{"compound": "Cd3TeSe2", "space_group": "Fdd2", "method": "HSE06 hybrid DFT", "calculated minimum direct band gap [eV]": 1.44, "calculated band-gap energy (incl. SOC) [eV]": 1.25}